Computed values

Within r²SCAN+rVV10, RbMnP (P4/nmm) (at 600 K) is found to have a median speed (heat carriers along the best direction) of 1.8 km/s and a median lifetime (heat carriers along the best direction) of 9.2 ps.

Within r²SCAN+rVV10, Ca2Ga2O2Se3 (P-3m1) (at 300 K) is found to have a median speed (heat carriers along the worst direction) of 1.1 km/s and a median lifetime (heat carriers along the worst direction) of 85 ps.

Within r²SCAN+rVV10, Ga₅P₃Te₃ (Pmm2, orthorhombic) (at a temperature of 600 K) is found to have a median speed (heat carriers along the worst direction) of 1.4 km/s and a median lifetime (heat carriers along the worst direction) of 18 ps.

TeSe₅ (C2, monoclinic) (at a temperature of 600 K) was studied in r²SCAN+rVV10, where its median speed (heat carriers along the worst direction) equals 1.0 km/s and its median lifetime (heat carriers along the worst direction) equals 3.7 ps.

KCuSe (P63/mmc) (at 300 K) was studied in r2SCAN meta-GGA, where its median speed (heat carriers along the best direction) equals 2.1 km/s and its median lifetime (heat carriers along the best direction) equals 8.1 ps.

NiPSe3 (C2/m) (at 300 K) was studied in r²SCAN+rVV10, where its median speed (heat carriers along the worst direction) equals 1.5 km/s and its median lifetime (heat carriers along the worst direction) equals 57 ps.

Within r²SCAN+rVV10, Bi₂MgSe₄ (R3̄m, rhombohedral) (at a temperature of 300 K) is found to have a median speed (heat carriers along the worst direction) of 1.6 km/s and a median lifetime (heat carriers along the worst direction) of 110 ps.

silicon monosulfide (Cmc2₁, orthorhombic) (at a temperature of 600 K) was studied in r²SCAN+rVV10, where its median speed (heat carriers along the worst direction) equals 1.9 km/s and its median lifetime (heat carriers along the worst direction) equals 17 ps.